BaPtF₆ (R3̄)
functional: GGA-PBE
mass density: 6.04 g cm⁻³
formation energy with respect to competing phases: -176 meV atom⁻¹
atomisation energy per atom: 4.21 eV/atom

Ni₂AuF₆ (C2/m)
functional: r²SCAN+U
mass density: 6.14 g cm⁻³